DFT results

Q: What does r2SCAN+rVV10 give for a (001) slab in vacuum with 8 cation layers cleaved from bulk α-PbO2-type GeO2 (space group Pbcn) (indexed on a 4.3 × 5.3 × 4.8 Å cell, bare) (remark: not checked against measurements; the k-mesh can miss a band edge)?
A: The mean IE of the two faces is 9.10 eV, the mean of the top- and bottom-surface EAs is 6.04 eV and the calculated energy gap (counting any surface states) is 3.06 eV.

Q: What does r2SCAN with HSE06 band edges give for interstitial Cu in ordered AlSb0.125As0.875 (F-43m) (an ordered alloy) (remark: a lower state may be missing)?
A: The highest thermodynamically stable charge state is 1 e and the lowest thermodynamically stable charge state is 0.00 e.

Q: What does PBE0-D3(BJ)/SMD//B3LYP-D4 with no outer waters give for the ligand-exchange equilibrium [MoO2(C3H2O4)(OH)(H2O)]⁻ + C3H4O4 ⇌ [MoO2(C3H2O4)(C3H3O4)(H2O)]⁻ + H2O in water (ligand, in any protonation state: malonate) (remark: not checked against measurements, and ωB97M-V/SMD's mean absolute error on binding constants is 9.3 log units)?
A: The log K at 25 °C is 0.2.

Task: estimate the DFT (r2SCAN) result for an In atom (neighbours O at 2.14, 2.18, 2.19 and 2.21 Å; H at 1.88 Å; nearest metal In at 3.10 Å; 1.88 Å from the defect) at an O vacancy with one H 3.5 Å away (charge 0; as H on metal; the missing O was bonded to 3 In; the metals nearest to the vacant site are In at 2.0 Å, In at 2.3 Å, In at 2.5 Å, In at 2.8 Å and Zn at 3.4 Å) in amorphous InGaZnO_x (In/Ga/Zn molar ratio 5/1/6) (remark: not checked against measurements; a learned potential made the glass; it may ionize in a larger cell; this method's Ga and In couplings were 30 to 70% too small in two measured radicals; the isotropic part lacks core polarization; this form is never the stable one in HSE06).
Answer: isotropic ¹¹⁵In HFCC 147 MHz, smallest-magnitude eigenvalue of the In-115 hyperfine matrix 137 MHz, intermediate-magnitude principal value of the ¹¹⁵In hyperfine tensor 138 MHz and largest-magnitude eigenvalue of the In-115 hyperfine matrix 166 MHz

Task: estimate the ωB97M-V//ωB97X-D3(BJ) result for the gas-phase dissociation MnCp(CO)(CNMe)⁻ → MnCp(CO) + CNMe⁻ (as loosely held pieces) (CNMe: methyl isocyanide) (remark: not checked against measurements; spin-contaminated).
Answer: energy change on dissociation at 0 K 2.10 eV

Q: What does DFT-PBEsol give for the band of the Si-O stretch of OH bonded to Si (mixed with the motion of the slab's own bonds; the higher in wavenumber of 2 such; 2 modes per cell) at the reacting site after the step O-H* + HfCl4 → O-HfCl3* + HCl on α-cristobalite SiO2(101) surface with 4.9 single silanol groups per nm² (1.6 nm² cell) (remark: such values missed their lab check in r2SCAN+rVV10; the product may have lower forms)?
A: The intensity-weighted mean harmonic frequency is 970 cm⁻¹.

Q: What does r2SCAN on HSE06 geometries give for Ni on Al's site in wurtzite AlN (P63mc) (charge +1, spin 1, about C3v symmetry, nucleus: N with 4 Al at 1.88 to 1.90 Å, 4.78 Å from the atom with the most spin, mean of 6 alike) (remark: may be spin-contaminated)?
A: The ¹⁴N NQCC is 0.09 MHz and the site spin magnetisation (Voronoi-cell integration) is 0.014 electrons.

Task: estimate the r2SCAN ΔSCF on r2SCAN+rVV10 geometries result for a Ru atom (bonded to H and 6 C, and to 4 Cu of the surface) of intact adsorbed Ru(EtCp)2 on clean Cu(100) (coverage 0.99 per nm²) (remark: its lab check passed, but had no case like this; partly dissociated, with a bond stretched by over 18%; its calibration, in a metal, may not carry over; less sure for a transition metal in a compound).
Answer: E_B(Ru 3d5/2) (E_F = 0, calibrated to one experimental line) 279.65 eV

Q: What does scalar-relativistic ωB97M-V give for an isolated pair of neutral La and Pb atoms (lowest electronic state found, relative to the separate atoms) (remark: not checked against measurements; lacks spin-orbit coupling, which matters here)?
A: The interatomic potential energy U(r) at r = 2 Å is 7.066 eV, the interatomic potential energy U(r) at r = 2.2 Å is 1.985 eV, the interatomic potential energy U(r) at r = 2.4 Å is -0.410 eV and the interatomic potential energy U(r) at r = 2.6 Å is -1.322 eV.

Task: estimate the HSE06-D3(BJ)//r2SCAN+rVV10 result for the reaction Ni(NMe3)* + 2 Cl* → NiCl2(NMe3)(g) at the added Ni atom (originally bonded to 4 Cl) on NiCl2(10-14) with a single NiCl2 unit added (1.44 nm² cell) (remark: not checked against measurements).
Answer: etch product desorption energy 1.98 eV

Task: estimate the DFT (r2SCAN) result for nickel interstitial at the P-core 30-degree Shockley partial in InP (F-43m) (Burgers vector 1/6⟨112⟩, line along ⟨110⟩, glide plane (111), core structure: glide set, with its core atoms paired along the line, one defect per 16.7 Å of line).
Answer: nearest-neighbor distance of Ni at the dislocation core, charge state -1 2.16 Å, q_Löwdin(Ni) at the dislocation core, defect charge q = -1 0.62 e, Hirshfeld magnetic moment of Ni at the dislocation core in charge state -1 0.71 μB, lowest-energy site to core center distance (q = -1) 0.5 Å and excess Voronoi volume of its most stable site in the clean dislocation core, for charge state -1 0.7 %

Task: estimate the PBEsol ΔSCF on r2SCAN+rVV10 geometries result for a surface Al atom (bonded to 5 O, and to O of the adsorbate; 1.9 Å below the adsorbate-free surface's top heavy atom) beside intact adsorbed Si(OEt)4 on amorphous Al2O3 with 7.2 OH per nm² (coverage 0.45 per nm²) (remark: its lab check passed, but had no case like this; one small patch, and a learned potential made the glass; the surface is metastable, as it has a lower form; its calibration, in a metal, may not carry over).
Answer: E_B(Al 2p3/2) (adsorbate-free surface E_vac = 0, calibrated to one experimental line) 79.67 eV